Computed values

Crystal & System & Functional & Remark & Segregation energy from an interstitial site in bulk Si (negative if bound) [eV] \\
\hline
interstitial Cu at the Σ5 (210)[001] symmetric tilt grain boundary in diamond-cubic Si & most stable interstitial site, charge 0, one solute atom per 0.99 nm² & r²SCAN & not checked against measurements & -0.43 \\